DFT results

- Zn3(AsO4)2 (Cmce), ion: Cu, by: interstitial, directions: 1: HSE06 (on a learned potential's structures, which DFT didn't relax again where its forces were small, with any size correction from that potential's own relaxations, and in HSE06's lattice) (remark: here with no correction for the supercell's size) HSE06-calculated migration energy Em of Cu_i along the easiest route 1.01 eV
- Y5Ru2O12 (C2/m), ion: Cu, by: interstitial, directions: 1: a search for hops corrected in HSE06 (with a learned potential, which alone relaxed some or all structures) HSE06-calculated migration energy Em of Cu_i along the easiest route 2.10 eV
- calcium pyroniobate (Fd-3m, cubic), ion: Cu, by: interstitial, directions: 1: a search for hops corrected in HSE06 (with a learned potential, which alone relaxed some or all structures) HSE06-calculated migration energy Em of Cu_i along the easiest route 1.74 eV
- sodium yttrium orthosilicate (Pnma, orthorhombic), ion: Cu, by: interstitial, directions: 1: HSE06 (on a learned potential's structures, which DFT didn't relax again where its forces were small, with any size correction from that potential's own relaxations, and in HSE06's lattice) HSE06-calculated migration energy Em of Cu_i along the easiest route 0.66 eV
- ordered Ga0.5Al1.5O3 (Cm, monoclinic), ion: Cu, by: interstitial, directions: 1: HSE06 (on a learned potential's structures, which DFT didn't relax again where its forces were small, with any size correction from that potential's own relaxations, and in HSE06's lattice) HSE06-calculated migration energy Em of Cu_i along the easiest route 2.22 eV
- Ca6SnO8 (P63/mmc, hexagonal): HSE06 (on a learned potential's structures, which DFT didn't relax again where its forces were small, with any size correction from that potential's own relaxations, and in HSE06's lattice) HSE06-calculated migration energy Em of Cu_i along the easiest route 3.25 eV
- rubidium metasilicate (Cmcm, orthorhombic), ion: Cu, by: interstitial, directions: 1: HSE06 (on a learned potential's structures, which DFT didn't relax again where its forces were small, with any size correction from that potential's own relaxations, and in HSE06's lattice) (remark: here with no correction for the supercell's size) HSE06-calculated migration energy Em of Cu_i along the easiest route 1.31 eV
- Ba6Ti3Te2O18 (Imm2, orthorhombic), ion: Cu, by: interstitial, directions: 1: a search for hops corrected in HSE06 (with a learned potential, which alone relaxed some or all structures) HSE06-calculated migration energy Em of Cu_i along the easiest route 3.26 eV